First-principles data

VMoN (P4/nmm), (100) surface, 7.2 Å film by r²SCAN (remark: doubtful) => near-Fermi-level density of states (DOS, window half-width ≈ 0.2 eV) 0.588 states/eV per atom, spin polarization around the Fermi energy 16.04 %, largest atomic spin magnetic moment 1.556 μ_B
tetragonal FeIrPt6 (No. 139), (1 0 0) face, 3.9-Å-thick slab by GGA-PBEsol => near-Fermi-level density of states (DOS, window half-width ≈ 0.2 eV) 1.418 states/eV per atom, spin polarization around the Fermi energy -2.35 %
tetragonal ordered CoGe0.2Si0.8 (No. 83), (1 1 0) face, 13.6-Å-thick slab by GGA-PBEsol => near-Fermi-level density of states (DOS, window half-width ≈ 0.2 eV) 0.426 states/eV per atom
hexagonal B2Nb4SSn (No. 187), (11-20) face, 4.9-Å-thick slab by LDA => near-Fermi-level density of states (DOS, window half-width ≈ 0.2 eV) 0.628 states/eV per atom
hexagonal AuBiSr (No. 187) by HSE => near-Fermi-level density of states (DOS, window half-width ≈ 0.2 eV) 0.167 states/eV per atom, average electron speed at the Fermi level 4.344 10⁵ m/s
tetragonal Mo3Nb2Ti (No. 123), (1 1 0) face, 9.0-Å-thick slab by GGA-PBEsol => near-Fermi-level density of states (DOS, window half-width ≈ 0.2 eV) 1.041 states/eV per atom
Cr3Si4 (I4/mmm), (110) surface, 10.7 Å film by r²SCAN => near-Fermi-level density of states (DOS, window half-width ≈ 0.2 eV) 0.464 states/eV per atom
hexagonal Fe3SiY2 (No. 194), (10-10) face, 8.8-Å-thick slab by HSE => near-Fermi-level density of states (DOS, window half-width ≈ 0.2 eV) 0.351 states/eV per atom, spin polarization around the Fermi energy -5.43 %
BaSr4Ca8 (C2/m), (110) surface, 15.5 Å film by HSE => near-Fermi-level density of states (DOS, window half-width ≈ 0.2 eV) 0.975 states/eV per atom
tetragonal GeLaPPd (No. 129), (1 0 0) face, 6.2-Å-thick slab by HSE12s => near-Fermi-level density of states (DOS, window half-width ≈ 0.2 eV) 0.442 states/eV per atom
tetragonal MoTa2 (No. 139), (1 1 0) face, 6.8-Å-thick slab by r²SCAN => near-Fermi-level density of states (DOS, window half-width ≈ 0.2 eV) 0.993 states/eV per atom
tetragonal MnNi2 (No. 141), (0 0 1) face, 16.2-Å-thick slab by HSE => near-Fermi-level density of states (DOS, window half-width ≈ 0.2 eV) 0.236 states/eV per atom, spin polarization around the Fermi energy -9.21 %, largest atomic spin magnetic moment 4.137 μ_B
WIr3Co2, (110) film, about 8 Å thick (on the ordered crystal's own axes), with Ni for the outermost Co by GGA-PBEsol => near-Fermi-level density of states (DOS, window half-width ≈ 0.2 eV) 1.358 states/eV per atom, spin polarization around the Fermi energy -13.40 %, largest atomic spin magnetic moment 0.953 μ_B
trigonal AsAuSn (No. 156), (11-20) face, 9.8-Å-thick slab by r²SCAN+SOC => near-Fermi-level density of states (DOS, window half-width ≈ 0.2 eV) 0.532 states/eV per atom
tetragonal BaGe2IrRu (No. 119), (1 0 0) face, 17.1-Å-thick slab by HISS => near-Fermi-level density of states (DOS, window half-width ≈ 0.2 eV) 0.259 states/eV per atom
Ag2Sn, (100)-oriented film, ca. 7 Å thick, outermost tin exchanged for bismuth by LDA (remark: doubtful) => near-Fermi-level density of states (DOS, window half-width ≈ 0.2 eV) 0.290 states/eV per atom
rhombohedral HfPd4Sc3 (No. 166), (11-20) face, 11.6-Å-thick slab by r²SCAN => near-Fermi-level density of states (DOS, window half-width ≈ 0.2 eV) 0.687 states/eV per atom
monoclinic Al3Sr2Zn (No. 8), (0 1 0) face, 9.4-Å-thick slab by HSE => near-Fermi-level density of states (DOS, window half-width ≈ 0.2 eV) 0.561 states/eV per atom
rhombohedral zirconium ditelluride (No. 166) by rVV10 => near-Fermi-level density of states (DOS, window half-width ≈ 0.2 eV) 0.304 states/eV per atom, average electron speed at the Fermi level 4.473 10⁵ m/s
tetragonal AlMgNi2 (No. 123) by GGA-PBEsol => near-Fermi-level density of states (DOS, window half-width ≈ 0.2 eV) 0.527 states/eV per atom, average electron speed at the Fermi level 4.949 10⁵ m/s, G_VRH 53.61 GPa, Young's modulus (Voigt–Reuss–Hill average) 140.3 GPa, elastic stiffness c11 161.7 GPa, elastic stiffness c12 101.3 GPa
Pt4Cu3Al (C2/m), (100) surface, 3.9 Å film by r²SCAN => near-Fermi-level density of states (DOS, window half-width ≈ 0.2 eV) 0.430 states/eV per atom
monoclinic Eu5Pd2 (No. 15), (0 0 1) face, 11.4-Å-thick slab by r²SCAN => near-Fermi-level density of states (DOS, window half-width ≈ 0.2 eV) 0.983 states/eV per atom, spin polarization around the Fermi energy 43.67 %, largest atomic spin magnetic moment 7.053 μ_B
Ru5Ni3 (P3m1) by GGA-PBEsol => near-Fermi-level density of states (DOS, window half-width ≈ 0.2 eV) 1.216 states/eV per atom, G_VRH 133.1 GPa, Young's modulus (Voigt–Reuss–Hill average) 346.2 GPa, elastic stiffness c11 498.0 GPa, elastic stiffness c12 204.5 GPa, elastic stiffness c13 174.4 GPa
AsPd2Te, (11-20)-oriented film, ~8 Å thick by optB88-vdW => near-Fermi-level density of states (DOS, window half-width ≈ 0.2 eV) 0.472 states/eV per atom